Within HSE06 ΔSCF on r²SCAN+rVV10 geometries, a C atom (bonded to O and Co; C-O 1.17 Å, C-Co 1.74 Å; one of 2 alike) of intact adsorbed dicobalt hexacarbonyl tert-butylacetylene on clean α-Al2O3(0001) (at a coverage of 0.73/nm²) (remark: its lab check passed, but had no case like this; a bond of the surface opens; less sure, as electrons probably drifted into a level that the hole pulls down) is found to have a C 1s core ionization energy (relative to the vacuum level of the surface with no adsorbate, calibrated using one experimental peak) of 293.58 eV. Within PBEsol ΔSCF on r²SCAN+rVV10 geometries, a C atom (in C11H24HfN3; bonded to H, 2 C and Hf; one of 5 alike) of reacted HfCp(NMe2)3 (turned into C11H24HfN3 (with H from the slab, on O)) on Ge(100)-(2×1) with one OH and one H coadsorbed on each dimer in a non-alternating arrangement along the row (at a coverage of 0.78/nm²) (remark: its lab check passed, but had no case like this; other products may be lower) is found to have a C 1s core ionization energy (relative to the vacuum level of the surface with no adsorbate, calibrated using one experimental peak) of 289.25 eV. A surface C atom (bonded to 3 H, and to S of the adsorbate; 1.8 Å below the adsorbate-free surface's top heavy atom) beside reacted SOCl2 (turned into CH3Cl2OS (with CH3 from the slab, on Si)) on α-cristobalite SiO2(101) with 2.4 OSiMe3 and 2.4 OH per nm² (coverage 0.61 per nm²) was studied in PBEsol ΔSCF on r²SCAN+rVV10 geometries (remark: its lab check passed, but had no case like this; one of several forms of this termination; other products may be lower), where its C 1s core ionization energy (relative to the vacuum level of the surface with no adsorbate, calibrated using one experimental peak) equals 290.06 eV. Within PBEsol ΔSCF on r²SCAN+rVV10 geometries, a C atom (bonded to H, N and C; one of 2 alike) of intact adsorbed pyridine on bare InP(110) (coverage 0.68 per nm²) (remark: its lab check passed, but had no case like this; less sure, as electrons probably drifted into a level that the hole pulls down) is found to have a C 1s core ionization energy (relative to the vacuum level of the surface with no adsorbate, calibrated using one experimental peak) of 291.05 eV. A C atom (in C2H5; bonded to 2 H and C, and to Ag of the surface) of the adsorbed product of the step ZnEt2 → ZnEt* + Et* on adsorbate-free Ag (111) facet (at a coverage of 0.87/nm²) was studied in PBEsol ΔSCF on r²SCAN+rVV10 geometries (remark: its lab check passed, but had no case like this; the product may have lower forms), where its C 1s core-level binding energy (CLBE, Fermi-level reference, aligned to one measured peak) equals 282.88 eV. A C atom (in C8H20N2OTa; bonded to 2 H, N and C; one of 2 alike) of the adsorbed product of the step O-Ta(NtBu)(NEt2)2* + H2O → O-Ta(NtBu)(NEt2)(OH)* + HNEt2 (earlier: Ta(NtBu)(NEt2)3 binds at O-H and loses NEt2 as HNEt2) on am-InGaZnO4 with a surface OH concentration of 6.9 per nm² (at a coverage of 0.86/nm²) was studied in r²SCAN ΔSCF on r²SCAN+rVV10 geometries (remark: its lab check passed, but had no case like this; one small patch, and a learned potential made the glass; the surface is metastable, as it has a lower form; the product may have lower forms), where its C 1s core ionization energy (relative to the vacuum level of the surface with no adsorbate, calibrated using one experimental peak) equals 289.71 eV. A C atom (bonded to 3 H and Si; one of 3 alike) of intact adsorbed SiMe3Cl on bare TiO2 anatase (101) surface (at a coverage of 0.86/nm²) was studied in HSE06 ΔSCF on r²SCAN+rVV10 geometries (remark: its lab check passed, but had no case like this; at best metastable, as a reacted form is lower), where its C 1s core ionization energy (relative to the vacuum level of the surface with no adsorbate, calibrated using one experimental peak) equals 290.15 eV. A C atom (bonded to 3 H and C; 2.5 Å above the adsorbate-free surface's top heavy atom) of intact adsorbed acetylacetone (enol) on HfO2(001) (monoclinic, hydroxylated, bridging OH at 7.6 nm⁻²) (at a coverage of 0.95/nm²) was studied in HSE06 ΔSCF on r²SCAN+rVV10 geometries (remark: its lab check passed, but had no case like this; at best metastable, as a reacted form is lower), where its C 1s core ionization energy (relative to the vacuum level of the surface with no adsorbate, calibrated using one experimental peak) equals 290.20 eV. Within RPBE ΔSCF on r²SCAN+rVV10 geometries, a C atom (bonded to 3 C and Ru) of intact adsorbed Ru(EtCp)2 on bare Cu(100) (coverage 0.99 per nm²) (remark: its lab check passed, but had no case like this; partly dissociated, with a bond stretched by over 18%) is found to have a C 1s core-level binding energy (CLBE, Fermi-level reference, aligned to one measured peak) of 284.87 eV. A C atom (in C9H24HfN3; bonded to 3 H and N; C-N 1.47 Å) of reacted Hf(NEtMe)4 (split into C9H24HfN3 (on Al and N) and C3H8N (on Al)) on clean (10-10) surface of AlN (at a coverage of 0.59/nm²) was studied in r²SCAN ΔSCF on r²SCAN+rVV10 geometries (remark: its lab check passed, but had no case like this; other products may be lower), where its C 1s core ionization energy (relative to the vacuum level of the surface with no adsorbate, calibrated using one experimental peak) equals 290.24 eV. A C atom (in C12H10Co2O6; bonded to 3 C and Co) of reacted dicobalt hexacarbonyl tert-butylacetylene (rearranged) on O(2×1)/Mo(110) with threefold-hollow adsorption at θ_O = 0.5 (at a coverage of 0.55/nm²) was studied in RPBE ΔSCF on r²SCAN+rVV10 geometries (remark: its lab check passed, but had no case like this; other products may be lower), where its C 1s core-level binding energy (CLBE, Fermi-level reference, aligned to one measured peak) equals 284.50 eV. Within HSE06 ΔSCF on r²SCAN+rVV10 geometries, a C atom (bonded to 3 H and N; one of 4 alike) of intact adsorbed SiMe2(NMe2)2 on clean β-Ga2O3(010) surface (at a coverage of 0.73/nm²) (remark: its lab check passed, but had no case like this; the surface is metastable, as it has a lower form; at best metastable, as a reacted form is lower) is found to have a C 1s core ionization energy (relative to the vacuum level of the surface with no adsorbate, calibrated using one experimental peak) of 292.10 eV. An added C atom (bonded to 3 H at 1.09 Å and 1 Si at 1.86 Å; 1.3 Å into the amorphous SiO2 from the Si0.75Ge0.25/SiO2 interface at the channel's lower face) at a Si dangling bond (backed by two Ge and one O) with added CH3 (charge 0; 1.1 Å into the amorphous SiO2 from the Si0.75Ge0.25/SiO2 interface at the channel's lower face) in a stack of HfO2/SiO2 bilayer on (001)-oriented Si0.75Ge0.25 epitaxially strained to the Si lattice was studied in r²SCAN ΔSCF on HSE06 geometries (remark: atoms' shifts narrowly missed their lab check; one small model of the interface; the alloy is an ordered stand-in), where its carbon 1s core-electron binding energy (ref. Si0.75Ge0.25 VBM, single-line experimental calibration) equals 283.96 eV. Within HSE06 ΔSCF on r²SCAN+rVV10 geometries, a C atom (bonded to 3 H and C; 1.8 Å above the adsorbate-free surface's top heavy atom) of intact adsorbed Ti(OiPr)4 on clean β-Si3N4(0001) surface (at a coverage of 0.67/nm²) (remark: its lab check passed, but had no case like this; the surface is metastable, as it has a lower form) is found to have a C 1s core ionization energy (relative to the vacuum level of the surface with no adsorbate, calibrated using one experimental peak) of 290.78 eV. A C atom (in a molecule with no bond to the surface; bonded to H, 2 C and Hf; one of 5 alike) of intact adsorbed HfCp(NMe2)3 on Si(100)-(2×1) with one OH and one H coadsorbed on each dimer in a non-alternating arrangement along the row (at a coverage of 0.85/nm²) was studied in PBEsol ΔSCF on r²SCAN+rVV10 geometries (remark: its lab check passed, but had no case like this; the surface is metastable, as it has a lower form), where its C 1s core ionization energy (relative to the vacuum level of the surface with no adsorbate, calibrated using one experimental peak) equals 289.74 eV. Within PBEsol ΔSCF on r²SCAN+rVV10 geometries, a C atom (bonded to 3 H and C; 1.8 Å above the adsorbate-free surface's top heavy atom) of intact adsorbed GaEt3 on clean (-111)-oriented monoclinic ZrO2 surface (at a coverage of 0.75/nm²) (remark: its lab check passed, but had no case like this) is found to have a C 1s core ionization energy (relative to the vacuum level of the surface with no adsorbate, calibrated using one experimental peak) of 289.59 eV. Within r²SCAN ΔSCF on r²SCAN+rVV10 geometries, a C atom (in C2H6N; bonded to 3 H and N; one of 2 alike) of the adsorbed product of the step SiMe3(NMe2) → SiMe3* + NMe2* on bare Rh(111) (coverage 1.01 per nm²) (remark: its lab check passed, but had no case like this; the product may have lower forms) is found to have a C 1s core-level binding energy (CLBE, Fermi-level reference, aligned to one measured peak) of 285.04 eV. Within RPBE ΔSCF on r²SCAN+rVV10 geometries, a C atom (bonded to 2 H and 2 C; one of 2 alike) of intact adsorbed (benzene)(1,3-cyclohexadiene)ruthenium on bare W(110) (coverage 0.88 per nm²) (remark: its lab check passed, but had no case like this; partly dissociated, with a bond stretched by over 18%) is found to have a C 1s core-level binding energy (CLBE, Fermi-level reference, aligned to one measured peak) of 285.05 eV. Within r²SCAN ΔSCF on r²SCAN+rVV10 geometries, a C atom (in C9H24HfN3; bonded to 3 H and C; one of 3 alike) of the adsorbed product of the step O-H* + Hf(NEtMe)4 → O-Hf(NEtMe)3* + HNEtMe on hydroxylated wurtzite ZnO(10-10) (OH_t 3.0 nm⁻², OH_br 3.0 nm⁻², H2O 3.0 nm⁻²) (at a coverage of 0.75/nm²) (remark: its lab check passed, but had no case like this; the product may have lower forms) is found to have a C 1s core ionization energy (relative to the vacuum level of the surface with no adsorbate, calibrated using one experimental peak) of 289.08 eV. A surface C atom (bonded to 3 C, and to O of the adsorbate; 0.1 Å above the adsorbate-free surface's top heavy atom) beside intact adsorbed acetic acid on symmetrically dimerized bare diamond(100)(2×1) surface (at a coverage of 0.99/nm²) was studied in HSE06 ΔSCF on r²SCAN+rVV10 geometries (remark: a lower magnetic state wasn't used; at best metastable, as a reacted form is lower), where its C 1s core ionization energy (relative to the vacuum level of the surface with no adsorbate, calibrated using one experimental peak) equals 291.66 eV and its carbon 1s core-electron binding energy shift (ΔCEBE) from the same level in the substrate equals 0.66 eV. A C atom (bonded to O and 2 C) of intact adsorbed acetylacetone (enol) on bare (111) surface of cubic bixbyite In2O3 (at a coverage of 0.56/nm²) was studied in r²SCAN ΔSCF on r²SCAN+rVV10 geometries (remark: at best metastable, as a reacted form is lower), where its C 1s core ionization energy (relative to the vacuum level of the surface with no adsorbate, calibrated using one experimental peak) equals 291.07 eV. Within HSE06 ΔSCF on r²SCAN+rVV10 geometries, a C atom (in C8H13Pt; bonded to 3 C, and to N of the surface) of reacted Pt(MeCp)Me3 (split into C8H13Pt (on Ga and N) and CH3 (on Ga)) on clean (10-10) surface of GaN (at a coverage of 1.01/nm²) (remark: its lab check passed, but had no case like this; other products may be lower) is found to have a C 1s core ionization energy (relative to the vacuum level of the surface with no adsorbate, calibrated using one experimental peak) of 291.69 eV. Within RPBE ΔSCF on r²SCAN+rVV10 geometries, a C atom (bonded to H, 2 C and Co, and to Ir of the surface) of intact adsorbed CoCp2 on adsorbate-free Ir (111) facet (at a coverage of 0.98/nm²) (remark: its lab check passed, but had no case like this; partly dissociated, with a bond stretched by over 18%; may be in another magnetic state) is found to have a C 1s core-level binding energy (CLBE, Fermi-level reference, aligned to one measured peak) of 284.13 eV. Within HSE06 ΔSCF on r²SCAN+rVV10 geometries, a C atom (in C5H5; bonded to 2 H and 2 C) of reacted MgCp2 (turned into C10H10ClMg (with Cl from the slab, on Cl and Si)) on Si0.5Ge0.5(100)-(2×1), with one Cl on each dimer atom (coverage 0.82 per nm²) (remark: its lab check passed, but had no case like this; one random arrangement of the alloy; other products may be lower) is found to have a C 1s core ionization energy (relative to the vacuum level of the surface with no adsorbate, calibrated using one experimental peak) of 290.34 eV. A C atom (in C11H19O2; bonded to 3 H and C; one of 6 alike) of reacted 2,2,6,6-tetramethyl-3,5-heptanedione (enol) (split into C11H19O2 (on Cu) and H (on O)) on bare Cu2O(111) (coverage 0.81 per nm²) was studied in HSE06 ΔSCF on r²SCAN+rVV10 geometries (remark: its lab check passed, but had no case like this; another termination may be more stable; the surface is metastable, as it has a lower form; includes a rearrangement of the slab; other products may be lower), where its C 1s core ionization energy (relative to the vacuum level of the surface with no adsorbate, calibrated using one experimental peak) equals 289.81 eV. A C atom (bonded to 2 C and F) of intact adsorbed hexafluorobutadiene on clean (100) surface of MgO (at a coverage of 0.71/nm²) was studied in HSE06 ΔSCF on r²SCAN+rVV10 geometries (remark: its lab check passed, but had no case like this; at best metastable, as a reacted form is lower), where its C 1s core ionization energy (relative to the vacuum level of the surface with no adsorbate, calibrated using one experimental peak) equals 291.67 eV. Within r²SCAN ΔSCF on r²SCAN+rVV10 geometries, a C atom (bonded to 3 H and Si; one of 2 alike) of intact adsorbed SiMe2Cl2 on bare Ru(0001) (coverage 0.99 per nm²) (remark: its lab check passed, but had no case like this; at best metastable, as a reacted form is lower; the hole is probably overscreened in this small cell) is found to have a C 1s core-level binding energy (CLBE, Fermi-level reference, aligned to one measured peak) of 284.76 eV.